PBEsol predicts that MgNiSi₃ [#12] has a DOS within ~0.4 eV of EF of 0.254 states/eV per atom. HISS+SOC predicts that the (110) surface of ordered W₀.₅Mo₀.₅Pt₂ [#123] (t_film = 3.9 Å) has an E_vac − EF of 5.04 eV. vdW-DF2 gives the (11-20) surface of LaPtSbO₆ [#149] (t_film = 5.3 Å) an ionization potential of 6.57 eV. TASK predicts that the (100) surface of KSnH [#40] (t_film = 9.3 Å) has a CBM depth below vacuum of 2.30 eV. rVV10 predicts that neutral Mo on the S site (site 4 of 8) in ZrNb₂MoS₈ [#156] (36-site supercell) (remark: doubtful: a label or description may not fit the structure that was computed) has a DOS within ~0.4 eV of EF of 0.415 states/eV per atom, a spin polarisation of the electronic states near the Fermi level of 5.57 %, a total spin magnetic moment of the cell of 1.91 μ_B and a maximum atom-resolved spin moment of 1.512 μ_B. HSE06 gives BiGaO₃ [#62] a calculated band-gap energy of 4.09 eV. LDA predicts that a Co atom occupying a Ni lattice site in HfNi₂As₂ [#164] (1/12 substitution) (remark: doubtful: it includes the strain energy of another functional's geometry) has a substitution energy E_sub of 0.23 eV. optB86b-vdW predicts that a P atom occupying an As lattice site in In₂Ga₅As₂Sb₅ [#44] (1/4 substitution) has a calculated electronic gap between occupied and empty levels of 0.000 eV. r2SCAN gives Y₃GaCu₄O₈ [#12] an average electron effective mass of 0.67 m0. TM predicts that a neutral Rh vacancy in ordered W₀.₅Mo₀.₅Rh [#139] (pure-element reservoirs, 32-atom supercell) (remark: doubtful: it includes the strain energy of another functional's geometry) has a ΔEf of 3.97 eV. r2SCAN predicts that ScMn₂Al₄ [#139] (remark: doubtful) has a mL (most magnetic element) of 0.016 μ_B. HSE06 predicts that Ba₂C₂Br [#15] (remark: doubtful: it includes the strain energy of another functional's geometry) has a formation enthalpy of -0.80 eV atom⁻¹. PET-MAD-S 1.6 (machine-learned potential) gives Hg₁₃Bi₂Se₉Te₆ [#1] (pair in the close arrangement) a pair interaction energy (negative = attractive) of 0.347 eV. vdW-DF gives La₂YNi [#99] (remark: doubtful: it includes the strain energy of another functional's geometry) a formation enthalpy of -0.13 eV atom⁻¹. WC predicts that a Bi atom occupying a Se lattice site (4-fold site) in Sr₂SnSe₄ [#40] (1/16 substitution) has a total spin magnetic moment of the cell of 1 μ_B and a maximum atom-resolved spin moment of 0.487 μ_B. PBEsol predicts that BeHg₃Te₄ [#121] has a B0 of 46 GPa.